The (010) surface of Y2Hf2N3 in C2/m (8.4 Å film) was studied in r2SCAN+SOC (remark: doubtful: it includes the strain energy of another functional's geometry), where its surface energy equals 1.94 J/m2. a (001)-oriented γ-MoNi₃ surface (8.8 Å slab) was studied in HSE06 hybrid DFT (remark: doubtful: it includes the strain energy of another functional's geometry), where its surface energy equals 2.91 J/m2. Within HISS, the (100) surface of CdSe in Pmmn (6.5 Å film) (remark: doubtful: it includes the strain energy of another functional's geometry) is found to have a surface energy of 0.34 J/m2. a (110)-oriented monoclinic Cr3 Rh7 surface in C2/m (14.4 Å slab) was studied in MACE-MPA-0 (machine-learned potential) (remark: not the ground state), where its surface energy equals 2.43 J/m2. Within DFT-LDA, the (100) surface of RbCaSb in P4/nmm (13.3 Å film) (remark: doubtful: it includes the strain energy of another functional's geometry) is found to have a surface energy of 0.54 J/m2. a (010)-oriented monoclinic O3 Sn1 Ti1 surface in P2₁/m (7.5 Å slab) was studied in PBEsol+U (remark: doubtful: it includes the strain energy of another functional's geometry), where its surface energy equals 0.63 J/m2. Within SG4, a (101̄0)-oriented hexagonal Al3 Sc3 Si2 Zn1 surface in P6̄2m (17.4 Å slab) (remark: doubtful: it includes the strain energy of another functional's geometry) is found to have a surface energy of 1.55 J/m2. a (001)-oriented perovskite InCrO₃ surface (5.2 Å slab) was studied in r2SCAN+rVV10 (remark: not the ground state), where its surface energy equals 1.92 J/m2. Within LDA+U, the (010) surface of LiMnF4 in P21/c (9.3 Å film) (remark: doubtful: it includes the strain energy of another functional's geometry) is found to have a surface energy of 0.66 J/m2. a (100)-oriented orthorhombic Al1 Ga2 Ru3 surface in Cmmm (4.2 Å slab) was studied in r2SCAN meta-GGA, where its surface energy equals 2.20 J/m2. Within r2SCAN meta-GGA, a (101)-oriented tetragonal Co4 Ir1 surface in I4/m (8.9 Å slab) is found to have a surface energy of 2.43 J/m2. a (001)-oriented triclinic Ga2 Mg5 Rh4 surface in P1̄ (14.9 Å slab) was studied in optB86b-vdW (remark: doubtful: it includes the strain energy of another functional's geometry), where its surface energy equals 1.80 J/m2.